Computed values

crystal & case & functional & remark & transition-state Bader charge of the reacting Al atom [e] & transition-state Bader charge of the reacting H atom [e] \\
\hline
amorphous Al2O3 with 7.2 OH per nm² & reaction CF3COOH → O2CCF3* + H*, 1.11 nm² cell & r²SCAN+rVV10 & one patch of a glass that a learned potential made; other bonds change too; the slab has a lower form & 2.60 & 0.65 \\